Compound  Space group  System  Functional  Computed widest gap near the Fermi level [eV]  Computed gap between filled and empty levels [eV]
In$_2$PAs  P$\bar{4}$m2  neutral vacant P site ($\mathrm{Va_{P}}$), 32-atom cell  PBEsol  0.467  0.000
ZnH$_2$O$_2$  -  two-dimensional crystal  LDA  2.344  2.344